Al₂PSb in R3m, +1.2% shear strain between [1-100] and [11-20] | PBEsol | harmonic mean of the directional hole effective masses 0.229 m_e | energy relative to the unstrained structure 0.578 meV per atom | stress in shear 0.464 GPa
BaSrTi₂O₆ (barium strontium titanium oxide) in P4/mmm | r2SCAN+rVV10 (remark: doubtful) | harmonic mean of the directional hole effective masses 1.135 m_e
CrI2 in P21 | r2SCAN+D3(BJ) (remark: doubtful) | harmonic mean of the directional hole effective masses 2.083 m_e
CdZnSe₂ (cadmium zinc selenide) in P3m1 | PBEsol+D3 | harmonic mean of the directional hole effective masses 0.243 m_e
CsKAgBiBr₆ in F-43m, +1.5% biaxial strain in the (110) plane | PBEsol | harmonic mean of the directional hole effective masses 0.340 m_e | energy relative to the unstrained structure 1.595 meV per atom | average in-plane normal stress (+ tensile, − compressive) 0.506 GPa
Cu₂ScGaO₄ (copper scandium gallium oxide) in P-3m1 | r²SCAN (remark: doubtful) | harmonic mean of the directional hole effective masses 1.291 m_e
Cu₂InGaO₄ (copper indium gallium oxide) in P-3m1 | PBE+D3 (remark: doubtful) | harmonic mean of the directional hole effective masses 3.140 m_e
Mg₃HgZn₂O₆ (magnesium mercury zinc oxide) in P3m1 | r²SCAN | harmonic mean of the directional hole effective masses 0.839 m_e
Sb2Te3 in Pnma | PBE+D3(BJ) (remark: doubtful) | harmonic mean of the directional hole effective masses 1.345 m_e [experiment: Sb2Te3 (trigonal, R-3m): hole mass 0.34 m_e (density-of-states)]
Sc3In2N5 in C2/m, +1% uniaxial strain along [001], other dimensions held | PBEsol (remark: doubtful: the differences between the cells may be largely numerical noise or rounding) | harmonic mean of the directional hole effective masses 0.493 m_e
AlB4N3As2 in Cm | GFN1-xTB (tight binding) (remark: doubtful: it relaxed to a cell whose proportions differ from the given one's by over 8%) | harmonic mean of the directional hole effective masses 0.732 m_e
perovskite BaZrS3 in Pnma, +3% biaxial strain in the (010) plane, other dimensions held | PBE (remark: doubtful) | harmonic mean of the directional hole effective masses 0.390 m_e
Na4TiSiF12 in R-3m | PBEsol (remark: doubtful) | harmonic mean of the directional hole effective masses 3.349 m_e
Cs3LuCl3Br3 in R3m, at 1 GPa | PBE (remark: doubtful) | harmonic mean of the directional hole effective masses 2.442 m_e
GeSi2O6 in C2 | LDA (remark: doubtful) | harmonic mean of the directional hole effective masses 3.464 m_e
KBiTi₂O₆ (potassium bismuth titanium oxide) in Pmm2 | PBEsol | harmonic mean of the directional hole effective masses 1.449 m_e
TiSiO₄ in P6₃mc | AM05 (remark: doubtful) | harmonic mean of the directional hole effective masses 1.601 m_e
GaAl₃As₄ (gallium aluminum arsenide) in Pm, +1.5% shear strain between [001] and [100] | PBE | harmonic mean of the directional hole effective masses 0.209 m_e | energy relative to the unstrained structure 0.527 meV per atom | stress in shear 0.478 GPa
Sc₃InN₄ (scandium indium nitride) in C2/m, -1.5% biaxial strain in the (001) plane | revTPSS | harmonic mean of the directional hole effective masses 0.408 m_e
YScAl2O6 in P21/c, at 5 GPa | PBEsol | harmonic mean of the directional hole effective masses 1.130 m_e
Pb₃Ti₂SnO₉ (lead titanium tin oxide) in P4/mmm, at 3 GPa | PBEsol (remark: doubtful) | harmonic mean of the directional hole effective masses 0.456 m_e
In2GaAlP4 in P3m1 | PBE | harmonic mean of the directional hole effective masses 0.228 m_e
Zn₂SeTe in P3m1 | GLLB-SC | harmonic mean of the directional hole effective masses 0.288 m_e
BaPbZr₂O₆ (barium lead zirconium oxide) in Pmm2 | r2SCAN+rVV10 (remark: doubtful) | harmonic mean of the directional hole effective masses 1.749 m_e
TiO₂ (titanium oxide) in P3₁21, +0.5% uniaxial strain along [11-20] | PBE (remark: doubtful) | harmonic mean of the directional hole effective masses 1.689 m_e [experiment: unstrained TiO2 (anatase, I41/amd): hole mass 0.8 m_e (298 K)]
MgCu₂O₄ (magnesium copper oxide) in I4₁/a, at 3 GPa | PBE | harmonic mean of the directional hole effective masses 2.902 m_e
YAl₃O₆ (yttrium aluminum oxide) in R3, +2.4% uniaxial strain along [0001] | r²SCAN (remark: doubtful) | harmonic mean of the directional hole effective masses 2.123 m_e
HfZrO₄ (hafnium zirconium oxide) in Pc, on the lattice of HfTiO4 | PBE (remark: doubtful) | harmonic mean of the directional hole effective masses 1.292 m_e
GeBi₂Se₂Te₂ in R3m | rVV10 (remark: doubtful: the gap is so narrow that the bands may be inverted) | harmonic mean of the directional hole effective masses 0.151 m_e
Li₂ScAsS₄ in C2/m | r²SCAN | harmonic mean of the directional hole effective masses 0.701 m_e
Sr₃SSe₂ in P-6m2 | r2SCAN+D4 | harmonic mean of the directional hole effective masses 0.926 m_e
Y₃LuSi₆N₈O₆ in Cm | r²SCAN | harmonic mean of the directional hole effective masses 1.512 m_e